Ir<sub>2</sub>NiSi<sub>6</sub> in No. 71 was studied in RPBE (remark: doubtful: it includes the strain energy of another functional's geometry), where its enthalpy of formation equals -0.4 eV atom⁻¹. Sn<sub>2</sub>Pb<sub>5</sub>Si in No. 156 was studied in PET-OMat-S (machine-learned potential), where its enthalpy of formation equals 0.3 eV atom⁻¹. Experiment gives InP (F-43m) a formation enthalpy of -88.7 kJ/mol (298 K). Within PBE+D3, cubic indium phosphide in No. 216 is found to have an enthalpy of formation of -0.2 eV atom⁻¹. Within DFT-PBEsol, Mg<sub>10</sub>LiPb in No. 189 is found to have an enthalpy of formation of 0.0 eV atom⁻¹.